First-principles data

Sr₄PI₅ (No. 12)
functional: r2SCAN+rVV10
V/N: 40.3 A^3/atom

Al₄ZnNi₂Ti (No. 139)
functional: DFT (r2SCAN)
V/N: 13.5 A^3/atom